DFT results

compound, symmetry, system, functional, remark, E_vac − E_F [eV], experiment
Cu, "Fm-3m, No. 225", "(3 5 4) surface, miscut from (111), without reconstruction", LDA on rescaled PBEsol geometries, not checked against measurements, 4.96, Cu (Fm-3m): work function 4.65 eV (clean metal electrode)